Computed values

crystal, symmetry, system, experiment, functional, remark, result
orthorhombic AlLaO3, Imma, "Zn on the Al site (ZnAl), 1 in 8", -, PBE+D3(BJ), doubtful: it includes the strain energy of another functional's geometry, substitution energy 6.40 eV
cubic MnTe, Fm-3m, "(110) slab, 5.9 Å film", -, PBEsol, not the ground state, surface energy 0.70 J/m2
tetragonal CaSrF4, P4/mmm, -, -, SevenNet-0 (machine-learned potential), -, shear modulus (Hill average) 32.60 GPa; Young's modulus (Hill average) 84.82 GPa; elastic constant C11 112.0 GPa; elastic constant C12 56.14 GPa; elastic constant C13 42.11 GPa; elastic constant C33 135.4 GPa
orthorhombic Ni2CoSiGe5, Imm2, -, -, PBE, -, mean distance from Ge to its 4 nearest neighbours 2.465 Å
monoclinic GaAlO3, C2/m, "(100) surface, 17.5 Å film", -, PBE, -, ionization energy 6.82 eV
trigonal Sn4Cu2AuCo, P3m1, -, -, PET-OMat-S (machine-learned potential), -, shear modulus (Hill average) 28.03 GPa; Young's modulus (Hill average) 75.68 GPa; elastic constant C11 110.8 GPa; elastic constant C12 71.09 GPa; elastic constant C13 65.05 GPa; elastic constant C33 132.5 GPa
HfZrS2Se2, Cm, "sheet, 1 layer", -, r²SCAN+D3(BJ), doubtful, mean electron mass 0.41 m_e
galena (PbS), Fm-3m, "(001) surface, 11.8 Å film", "bulk PbS (rocksalt, Fm-3m): smallest direct gap = 0.41 eV (300 K, direct)", HSE06@PBE, -, calculated smallest direct gap 1.641 eV